According to LDA (VWN), hexagonal CaRuAs (P-6m2, no. 187) has a density of states within about 0.2 eV of the Fermi energy of 0.899 states/eV per atom.